DFT results

Crystal	Functional	Result
marcasite-type CuSe2(010) on a hexagonal Nb2GaC(0001) substrate	r2SCAN+rVV10	ideal work of separation 3.93 J/m2; shortest interfacial contact distance 2.52 Å; contact potential difference (CPD) 0.470 eV
R-3m Sr3P2O8(01-12) on F-43m AlSb(110)	r2SCAN+rVV10	ideal work of separation 0.739 J/m2; shortest interfacial contact distance 1.80 Å; interfacial dipole shift -1.40 eV